Relaxed structures from a DFT study of Ga on Si's site at the perfect screw dislocation in SiC (F-43m)

They can include metastable forms and reference structures, such as a clean host or a free molecule. Learned potentials proposed many of the starting structures, and made any amorphous part.

The defect in the dipole's cell (C288GaSi287, charge +1), relaxed in r2SCAN:
576
Lattice="16.3671 -15.1168 1.5399 15.8743 15.1168 -1.5401 0 0 12.3218" pbc="T T T"
Si 23.154 7.873 -0.762
C 10.64 7.187 -0.56
C 21.359 7.277 -0.613
Si 10.642 5.303 -0.512
Si 12.421 7.83 -0.458
Si 19.55 10.427 -0.469
C 14.233 4.709 -0.378
C 19.577 4.763 -0.446
Si 16.005 5.361 -0.376
C 15.998 7.246 -0.411
Si 17.776 7.896 -0.445
C 12.418 9.716 -0.429
C 17.769 9.782 -0.403
Si 14.192 10.367 -0.364
Si 14.259 2.823 -0.266
C 14.172 12.252 -0.253
Si 15.936 12.911 -0.225
Si 17.854 0.34 -0.022
Si 31.346 0.308 0.013
Si 23.104 0.41 -0.033
C 15.881 14.797 -0.032
C 10.924 -0.393 0.053
Si 4.424 0.369 0.066
C 19.768 -2.814 0.331
Si 10.877 -2.281 0.298
C 4.374 2.248 0.298
Si 27.689 2.787 0.312
Si 21.54 -2.164 0.4
C 25.903 2.126 0.395
C 9.129 -2.991 0.522
Si 6.147 2.866 0.506
Si 9.096 -4.817 0.597
C 6.142 4.753 0.588
C 23.4 -5.349 0.684
Si 24.066 5.359 0.677
C 24.066 7.241 0.725
C 7.285 -5.363 0.831
Si 7.937 5.335 0.823
C 7.942 7.225 0.781
Si 25.187 -4.751 0.924
C 22.257 4.801 0.884
Si 9.737 7.822 0.936
C 25.169 -2.825 1.003
Si 22.255 2.944 0.972
Si 20.46 7.913 0.972
C 20.46 9.8 1.024
Si 5.423 -2.136 1.14
C 8.273 -0.463 1.122
C 9.805 2.143 1.08
C 11.551 4.683 1.073
Si 13.329 5.327 1.138
Si 18.678 5.392 1.104
C 13.32 7.214 1.099
C 18.677 7.275 1.076
Si 15.098 7.863 1.131
Si 11.517 10.342 1.097
C 3.65 -2.799 1.195
Si 26.958 -2.251 1.217
C 20.495 2.252 1.213
Si 11.575 2.795 1.184
C 16.905 4.74 1.173
C 15.089 9.749 1.168
Si 16.864 10.4 1.165
C 15.161 2.195 1.313
Si 16.921 2.855 1.286
C 16.836 12.285 1.28
C 26.862 -0.372 1.449
Si 1.754 0.34 1.546
Si 9.949 0.265 1.466
Si 15.221 0.309 1.524
Si 28.664 0.283 1.538
Si 20.498 0.357 1.493
C 13.473 -0.35 1.567
C 5.319 -0.257 1.575
C 18.753 -0.291 1.554
C 15.411 -12.922 1.742
Si 17.178 -12.266 1.768
C 17.081 -2.834 1.779
Si 13.518 -2.236 1.755
Si 18.845 -2.18 1.803
C 28.604 2.164 1.796
Si 3.475 2.874 1.84
C 17.155 -10.38 1.876
Si 13.578 -9.791 1.91
Si 18.93 -9.735 1.942
Si 15.346 -7.257 1.92
C 15.334 -5.37 1.886
Si 17.108 -4.723 1.89
C 11.756 -2.887 1.855
C 11.795 -10.438 1.97
C 13.567 -7.904 1.951
C 18.925 -7.848 1.971
C 20.705 -5.322 2.029
Si 11.765 -4.77 1.958
Si 8.182 -2.249 2.009
Si 9.987 -7.28 2.114
Si 20.707 -7.212 2.072
C 9.986 -5.404 2.117
C 22.507 -2.795 2.076
Si 6.999 0.443 2.107
C 7.053 2.307 2.099
Si 24.979 2.837 2.079
C 24.997 4.723 2.141
Si 22.496 -4.7 2.163
Si 23.157 7.888 2.32
Si 6.378 -4.693 2.436
Ga 23.174 0.447 2.407
C 23.191 2.423 2.447
C 8.858 4.695 2.436
C 26.106 -5.415 2.478
C 6.387 -2.793 2.534
Si 8.859 2.803 2.5
Si 21.357 5.414 2.474
C 10.636 7.203 2.522
C 21.361 7.289 2.476
Si 24.313 -2.262 2.603
C 19.579 4.771 2.632
Si 10.644 5.313 2.569
Si 12.419 7.836 2.622
Si 17.775 7.894 2.636
Si 19.549 10.422 2.613
C 27.874 -2.887 2.741
Si 19.584 2.891 2.738
C 14.23 4.704 2.703
Si 16.004 5.358 2.705
C 15.998 7.244 2.67
C 12.411 9.724 2.651
C 17.768 9.778 2.678
Si 14.188 10.37 2.717
Si 2.729 -2.175 2.803
Si 29.64 -2.235 2.842
C 12.48 2.16 2.788
C 17.826 2.23 2.846
Si 14.251 2.817 2.816
C 14.163 12.258 2.828
Si 15.931 12.913 2.857
C 29.596 -0.348 3.03
C 10.733 -0.375 3.139
C 2.631 -0.292 3.053
C 16.131 -0.32 3.096
C 21.388 -0.291 3.079
Si 12.534 0.28 3.054
Si 17.871 0.345 3.054
Si 26.094 0.265 3.12
Si 31.35 0.309 3.076
Si 4.366 0.359 3.139
C 15.868 14.799 3.053
C 18.076 -12.891 3.287
Si 14.506 -12.298 3.314
C 14.422 -2.863 3.311
Si 16.183 -2.207 3.285
C 14.479 -10.411 3.426
Si 16.256 -9.761 3.425
Si 14.441 -4.749 3.418
C 19.761 -2.815 3.409
Si 10.836 -2.25 3.379
C 4.372 2.25 3.379
Si 27.707 2.802 3.397
C 19.827 -10.359 3.49
C 16.244 -7.874 3.461
Si 12.674 -7.278 3.509
Si 18.023 -7.23 3.494
C 12.669 -5.395 3.483
C 18.012 -5.343 3.457
Si 19.79 -4.702 3.522
Si 21.526 -2.148 3.465
C 24.483 -0.524 3.473
C 25.935 2.149 3.488
Si 10.903 -9.791 3.555
Si 21.607 -9.73 3.633
C 10.896 -7.914 3.608
C 21.606 -7.849 3.645
C 9.047 -2.818 3.599
Si 6.136 2.921 3.597
Si 9.067 -4.739 3.675
C 6.138 4.782 3.675
Si 24.063 5.357 3.747
Si 23.398 -7.255 3.807
C 23.404 -5.37 3.763
C 24.065 7.239 3.803
C 7.281 -5.341 3.915
Si 7.94 5.341 3.905
C 7.943 7.229 3.865
Si 25.218 -4.839 4.003
Si 22.259 2.929 3.987
C 22.256 4.793 3.982
Si 9.738 7.82 4.038
C 25.255 -3.019 4.087
Si 20.458 7.91 4.058
C 20.453 9.792 4.11
Si 5.424 -2.158 4.219
C 9.785 2.116 4.182
C 11.545 4.673 4.153
Si 13.325 5.323 4.218
Si 18.678 5.39 4.183
C 13.319 7.212 4.177
C 18.676 7.272 4.159
Si 15.097 7.862 4.21
C 15.089 9.749 4.246
Si 11.517 10.336 4.191
Si 16.866 10.401 4.245
C 3.65 -2.809 4.275
Si 26.999 -2.285 4.3
C 20.491 2.273 4.282
Si 11.564 2.78 4.271
C 16.905 4.739 4.253
C 15.162 2.195 4.39
Si 16.923 2.855 4.363
C 16.84 12.288 4.357
C 27.061 -0.388 4.547
Si 20.497 0.4 4.503
C 13.475 -0.353 4.615
C 5.26 -0.292 4.631
Si 1.752 0.34 4.637
Si 15.223 0.309 4.587
Si 28.753 0.282 4.627
Si 6.98 0.416 4.623
C 18.778 -0.287 4.655
Si 9.901 0.241 4.725
C 15.412 -12.921 4.819
Si 17.179 -12.267 4.847
Si 13.516 -2.238 4.823
C 11.753 -2.893 4.912
C 17.09 -2.829 4.866
Si 18.858 -2.179 4.886
C 28.625 2.166 4.877
Si 3.475 2.874 4.924
C 17.155 -10.38 4.956
Si 13.583 -9.785 4.992
Si 18.931 -9.737 5.022
C 13.571 -7.899 5.034
Si 15.349 -7.254 5.002
C 15.339 -5.366 4.97
Si 11.764 -4.774 5.026
Si 17.113 -4.719 4.972
C 11.804 -10.428 5.053
C 18.923 -7.85 5.052
C 20.699 -5.332 5.106
C 22.489 -2.83 5.134
C 24.424 -0.508 5.121
Si 24.99 2.806 5.114
Si 9.986 -7.281 5.174
Si 20.705 -7.22 5.151
C 9.984 -5.404 5.166
Si 22.487 -4.723 5.232
C 7.043 2.239 5.157
C 24.971 4.691 5.216
Si 8.175 -2.3 5.266
Si 23.153 7.873 5.402
Si 6.368 -4.707 5.527
Si 24.299 -2.336 5.494
C 23.161 2.259 5.483
C 8.849 4.688 5.515
C 26.106 -5.42 5.594
C 6.368 -2.821 5.638
C 8.264 -0.471 5.61
Si 22.986 0.461 5.567
Si 8.838 2.794 5.578
Si 21.356 5.401 5.554
C 10.641 7.184 5.603
C 21.359 7.276 5.562
C 19.577 4.767 5.716
Si 10.642 5.301 5.651
Si 12.421 7.829 5.703
Si 17.776 7.896 5.717
C 12.419 9.715 5.732
Si 19.55 10.427 5.695
C 27.872 -2.895 5.847
Si 19.579 2.89 5.818
C 14.233 4.709 5.784
Si 16.005 5.361 5.784
C 15.998 7.247 5.751
C 17.769 9.782 5.759
Si 14.193 10.366 5.798
Si 2.734 -2.169 5.882
Si 29.638 -2.239 5.936
C 12.498 2.164 5.869
C 17.824 2.229 5.926
Si 14.258 2.824 5.895
C 14.173 12.252 5.908
Si 15.937 12.911 5.937
Si 26.048 0.248 6.028
C 29.599 -0.352 6.147
C 2.661 -0.285 6.138
Si 12.617 0.279 6.131
Si 17.868 0.346 6.143
C 15.883 14.797 6.131
C 10.924 -0.392 6.214
C 16.118 -0.318 6.175
C 21.475 -0.279 6.217
Si 31.349 0.308 6.177
Si 4.424 0.369 6.227
C 18.074 -12.89 6.369
Si 14.516 -12.292 6.396
C 14.413 -2.859 6.391
Si 16.178 -2.205 6.365
C 14.485 -10.407 6.507
Si 16.26 -9.759 6.506
C 16.248 -7.872 6.542
C 18.019 -5.337 6.538
Si 14.435 -4.747 6.499
C 19.788 -2.802 6.493
Si 10.877 -2.28 6.46
C 25.901 2.118 6.541
C 4.374 2.248 6.459
Si 27.697 2.785 6.467
C 19.828 -10.357 6.572
Si 10.893 -9.8 6.632
Si 12.668 -7.279 6.589
Si 18.027 -7.227 6.575
C 12.659 -5.393 6.564
Si 19.8 -4.7 6.603
Si 21.572 -2.18 6.569
Si 21.607 -9.722 6.724
C 10.881 -7.912 6.687
C 21.608 -7.839 6.73
C 9.128 -2.991 6.684
Si 6.147 2.866 6.667
C 6.143 4.753 6.749
C 23.4 -5.349 6.844
Si 9.095 -4.817 6.758
Si 24.066 5.336 6.83
Si 23.402 -7.245 6.89
C 7.942 7.226 6.942
C 24.064 7.222 6.885
C 7.284 -5.363 6.996
C 22.267 4.747 7.049
Si 7.937 5.335 6.984
Si 25.189 -4.758 7.083
Si 22.236 2.883 7.096
Si 9.737 7.822 7.098
Si 20.46 7.91 7.136
C 25.166 -2.827 7.162
C 9.804 2.143 7.241
C 11.551 4.682 7.235
C 18.676 7.273 7.239
C 20.459 9.798 7.189
Si 5.423 -2.136 7.302
C 8.272 -0.463 7.284
Si 11.574 2.794 7.345
C 16.904 4.74 7.334
Si 13.328 5.327 7.299
Si 18.676 5.39 7.265
C 13.321 7.214 7.26
Si 15.097 7.862 7.292
C 15.089 9.748 7.329
Si 11.518 10.34 7.258
Si 16.864 10.399 7.327
C 3.65 -2.799 7.358
Si 26.959 -2.256 7.379
C 20.483 2.255 7.368
Si 16.921 2.855 7.445
C 16.837 12.285 7.441
C 15.161 2.195 7.473
C 26.852 -0.375 7.618
Si 9.947 0.265 7.627
Si 20.511 0.393 7.65
C 13.472 -0.351 7.726
C 5.319 -0.257 7.736
C 18.785 -0.288 7.722
Si 1.755 0.34 7.707
Si 15.22 0.309 7.684
Si 28.665 0.281 7.702
C 15.412 -12.921 7.903
Si 17.179 -12.266 7.929
C 17.091 -2.83 7.942
Si 13.518 -2.236 7.915
C 17.155 -10.379 8.038
C 15.337 -5.369 8.047
C 11.755 -2.89 8.016
Si 18.857 -2.178 7.965
C 28.6 2.162 7.958
Si 3.476 2.875 8.002
C 11.792 -10.442 8.128
Si 13.578 -9.792 8.07
Si 18.931 -9.735 8.103
C 13.566 -7.905 8.112
C 18.925 -7.846 8.133
Si 15.347 -7.257 8.081
Si 11.763 -4.774 8.118
Si 17.113 -4.72 8.051
Si 20.708 -7.213 8.234
C 20.706 -5.319 8.192
C 22.502 -2.794 8.246
Si 8.181 -2.25 8.17
Si 25.009 2.783 8.211
Si 9.984 -7.289 8.273
C 9.984 -5.411 8.278
Si 22.497 -4.71 8.326
Si 6.999 0.444 8.268
C 7.053 2.307 8.26
C 24.976 4.673 8.299
Si 23.156 7.875 8.479
C 26.106 -5.413 8.639
Si 6.377 -4.695 8.598
C 23.188 2.219 8.551
C 8.858 4.696 8.597
Si 21.358 5.385 8.629
C 21.364 7.266 8.635
C 6.386 -2.795 8.696
Si 24.299 -2.281 8.747
Si 8.859 2.803 8.661
Si 10.644 5.313 8.73
C 10.636 7.204 8.683
C 19.578 4.762 8.795
C 15.996 7.243 8.831
Si 12.419 7.836 8.783
Si 17.774 7.893 8.797
C 12.411 9.724 8.812
C 17.767 9.778 8.839
Si 19.547 10.422 8.774
C 27.874 -2.889 8.903
C 12.48 2.159 8.949
Si 19.575 2.885 8.911
C 14.229 4.704 8.864
Si 16.002 5.357 8.866
Si 14.188 10.37 8.878
Si 2.729 -2.174 8.964
Si 29.641 -2.236 9.003
C 17.822 2.227 9.005
Si 14.251 2.816 8.976
C 14.164 12.257 8.989
Si 15.931 12.913 9.018
Si 23.023 0.52 9.129
C 2.631 -0.292 9.215
C 16.128 -0.321 9.248
C 29.594 -0.35 9.192
Si 12.532 0.278 9.214
Si 17.87 0.341 9.218
Si 31.349 0.309 9.237
C 15.868 14.799 9.214
C 10.731 -0.377 9.299
C 21.411 -0.265 9.272
Si 26.089 0.27 9.285
Si 4.367 0.359 9.3
C 18.077 -12.891 9.448
Si 16.181 -2.208 9.444
Si 14.505 -12.299 9.475
C 14.42 -2.866 9.47
Si 10.834 -2.253 9.539
C 4.372 2.25 9.54
C 14.477 -10.412 9.587
Si 16.255 -9.762 9.586
C 16.244 -7.874 9.622
C 12.665 -5.402 9.644
C 18.015 -5.339 9.619
Si 14.438 -4.752 9.579
C 19.77 -2.802 9.576
C 24.415 -0.482 9.634
Si 27.704 2.798 9.563
C 19.828 -10.358 9.651
Si 10.895 -9.812 9.716
Si 12.669 -7.286 9.67
Si 18.024 -7.229 9.656
Si 19.794 -4.701 9.688
Si 21.541 -2.173 9.667
C 25.926 2.142 9.653
Si 21.607 -9.73 9.794
C 10.886 -7.931 9.768
C 21.607 -7.847 9.806
Si 9.065 -4.745 9.835
C 9.046 -2.822 9.759
Si 6.136 2.922 9.758
C 6.138 4.782 9.836
C 23.404 -5.367 9.925
Si 24.067 5.337 9.911
Si 23.399 -7.254 9.969
C 7.943 7.23 10.026
C 24.062 7.222 9.961
C 7.279 -5.351 10.074
C 22.267 4.745 10.127
Si 7.941 5.342 10.066
Si 25.217 -4.828 10.16
C 25.245 -2.994 10.237
Si 9.737 7.825 10.196
Si 20.456 7.906 10.212
C 9.785 2.116 10.343
Si 22.223 2.885 10.25
C 11.545 4.673 10.314
Si 18.676 5.387 10.346
C 13.319 7.212 10.338
C 18.675 7.27 10.318
C 20.453 9.789 10.266
C 3.649 -2.809 10.436
Si 5.424 -2.158 10.379
Si 11.564 2.78 10.432
C 16.904 4.738 10.414
Si 13.325 5.323 10.379
Si 15.097 7.862 10.372
C 15.089 9.749 10.407
Si 11.517 10.338 10.351
Si 16.865 10.401 10.405
Si 27.001 -2.283 10.46
C 20.47 2.245 10.456
Si 16.922 2.853 10.527
C 16.84 12.288 10.518
C 15.161 2.194 10.55
C 27.042 -0.391 10.704
Si 15.219 0.306 10.744
C 13.472 -0.355 10.773
C 5.26 -0.292 10.793
C 18.752 -0.292 10.798
Si 1.752 0.34 10.798
Si 28.742 0.279 10.787
Si 6.981 0.416 10.784
Si 20.485 0.366 10.763
Si 9.901 0.24 10.885
C 15.41 -12.922 10.98
Si 17.178 -12.267 11.008
C 17.082 -2.833 11.025
Si 13.513 -2.24 10.982
C 28.619 2.163 11.04
C 17.154 -10.381 11.117
C 15.335 -5.37 11.13
Si 17.109 -4.722 11.134
C 11.75 -2.896 11.072
Si 18.844 -2.178 11.052
Si 3.475 2.874 11.085
C 11.797 -10.434 11.216
Si 13.579 -9.789 11.154
Si 18.93 -9.737 11.183
C 13.567 -7.903 11.195
C 18.923 -7.851 11.213
Si 15.346 -7.256 11.163
Si 11.761 -4.778 11.186
Si 9.983 -7.29 11.336
Si 20.705 -7.221 11.313
C 9.981 -5.411 11.326
C 20.698 -5.332 11.269
C 22.485 -2.832 11.301
C 24.388 -0.492 11.306
C 7.043 2.238 11.318
Si 24.968 2.807 11.318
Si 22.487 -4.724 11.4
Si 8.175 -2.301 11.427
C 24.97 4.696 11.386
Si 6.367 -4.71 11.685
Si 24.295 -2.318 11.665
C 23.161 2.233 11.698
Si 8.839 2.795 11.739
C 8.849 4.688 11.676
Si 21.352 5.404 11.714
C 26.103 -5.409 11.75
C 6.368 -2.823 11.797
C 8.265 -0.472 11.77
C 27.871 -2.894 12.006
Si 2.733 -2.168 12.043
C 12.498 2.163 12.03
Si 19.579 2.883 12
Si 29.637 -2.238 12.096
C 17.82 2.227 12.089
Si 26.023 0.25 12.197
C 29.595 -0.353 12.303
C 2.661 -0.285 12.299
C 16.106 -0.321 12.331
C 21.37 -0.296 12.306
Si 12.618 0.279 12.291
C 18.074 -12.891 12.529
Si 16.171 -2.208 12.525
Si 14.512 -12.294 12.557
C 14.408 -2.862 12.551
C 14.482 -10.409 12.667
C 19.828 -10.357 12.733
Si 16.257 -9.761 12.667
C 16.246 -7.875 12.702
Si 18.024 -7.23 12.736
C 12.657 -5.394 12.725
C 18.014 -5.343 12.699
Si 14.433 -4.749 12.659
Si 10.89 -9.8 12.799
C 10.88 -7.912 12.85
Si 12.666 -7.28 12.751
Si 19.792 -4.703 12.767
Si 21.607 -9.723 12.884
C 21.608 -7.84 12.891
Si 23.402 -7.244 13.052
